Calculated properties

At the hybrid DFT (HSE06) level, Se substituting for Cl in KAgRuCl6 in P312 (16.7% Se) shows a theoretical energy gap between occupied and unoccupied states of 1.206 eV, a total magnetic moment per cell of 1 Bohr magnetons and a maximum spin magnetic moment on a single atom of 1.002 Bohr magnetons.